DFT results

r2SCAN+rVV10 gives polar orthorhombic (Pca21) Hf0.5Zr0.5O2 with Al on 6.25% of the cation sites, Y on 6.25% of the cation sites and compensating vacancies on 3.12% of the O sites (stress-free, one quasi-random Hf14Zr14Al2Y2O62 cell) a mean static dielectric constant at fixed strain of 26.2, a static k value along the long a-axis at fixed strain of 20.4, an ε_b at fixed strain (static) of 26.0 and a static dielectric tensor component ε_33 at fixed strain, with 3 along the polar axis c of 32.3. r2SCAN predicts that monoclinic (P21/c) HfO2 with Sc on 6.25% of the cation sites and Nb on 6.25% of the cation sites (stress-free, one quasi-random Hf28Sc2Nb2O64 cell) has a mean static dielectric constant at fixed strain of 18.6, a smallest principal static relative permittivity, strain-clamped of 15.1, a middle principal static relative permittivity at fixed strain of 19.5 and a largest eigenvalue of the static dielectric tensor at fixed strain of 21.3.